Calculated properties

orthorhombic TaNb2N3 (Imm2)
functional: HISS
N(E) within ~0.4 eV of EF: 0.028 states/eV per atom

HfB2 (P-3m1), Mg substituting for Hf, 1 in 18
functional: DFT-PBEsol
N(E) within ~0.4 eV of EF: 0.076 states/eV per atom

tetragonal Nb2MoZn (P4/mmm), Cu_Zn, with 10% copper
functional: DFT-r2SCAN
N(E) within ~0.4 eV of EF: 0.543 states/eV per atom

trigonal ZrWMo2S8 (P3m1), neutral V_S (site 8 of 8), 36-atom host supercell
functional: DFT (LDA)
N(E) within ~0.4 eV of EF: 0.209 states/eV per atom

CrIr2 (P-62m)
functional: DFT-PBEsol
N(E) within ~0.4 eV of EF: 0.941 states/eV per atom

tetragonal Pt5PbSi (P4/mmm), neutral Pb_i, 28-atom host supercell
functional: r²SCAN+rVV10
N(E) within ~0.4 eV of EF: 0.330 states/eV per atom

cubic Laves phase TaCo2, Sb_Co, substituted fraction x = 1/16
functional: PBEsol+SOC
N(E) within ~0.4 eV of EF: 1.437 states/eV per atom
net μ_spin per cell: 0.064 Bohr magnetons
largest single-site spin moment (m_max): 0.014 Bohr magnetons

tetragonal cupric oxide (P42/mmc)
functional: MS2
N(E) within ~0.4 eV of EF: 0.557 states/eV per atom

tetragonal ScZrPd6 (P4/mmm), Hf_Zr, substituted fraction x = 1/4
functional: DFT (LDA)
remark: doubtful
N(E) within ~0.4 eV of EF: 0.387 states/eV per atom

orthorhombic LaCu2Sb2S2O4 (Fmmm), Zn_Cu, substituted fraction x = 1/6
functional: rVV10
N(E) within ~0.4 eV of EF: 0.332 states/eV per atom

In3S4 (I41/amd), Mg substituting for In (6-fold site), 1 in 12
functional: DFT-PBEsol
N(E) within ~0.4 eV of EF: 0.281 states/eV per atom

Y4InSnC2 (P-6m2), neutral In interstitial, 32-atom cell
functional: r²SCAN+rVV10+SOC
N(E) within ~0.4 eV of EF: 0.373 states/eV per atom

cubic Nb3Bi (Pm-3n), Ag_Bi, substituted fraction x = 1/8
functional: optPBE-vdW
N(E) within ~0.4 eV of EF: 1.014 states/eV per atom

hexagonal ordered Sr0.5Ca0.5Ni2Sn (P-6m2), Zn_Sn, with 12.5% zinc
functional: DFT-r2SCAN
N(E) within ~0.4 eV of EF: 0.627 states/eV per atom

tetragonal BaAu2Ga2 (P4/nmm), Al_Ga (4-fold site), substituted fraction x = 1/16
functional: r²SCAN+SOC
N(E) within ~0.4 eV of EF: 0.511 states/eV per atom

tetragonal Ca2RuIr3Si4 (P-4m2), Pd_Ru, substituted fraction x = 1/4
functional: HISS
N(E) within ~0.4 eV of EF: 0.297 states/eV per atom